DFT results

Q: What does PET-OMat-S (machine-learned potential) give for Pt2Ge (Pnma)?
A: The enthalpy of formation is -0.35 eV per atom.

Q: What does WC give for CaMn4O8 (R-3m)?
A: The enthalpy of formation is -2.15 eV per atom.

Q: What does GGA-PBEsol give for Nb4WCN4 (R3m) (remark: doubtful: it includes the strain energy of another functional's geometry)?
A: The enthalpy of formation is -0.88 eV per atom.

Q: What does r2SCAN+rVV10 give for GaB5N5P (P3m1)?
A: The enthalpy of formation is -0.46 eV per atom.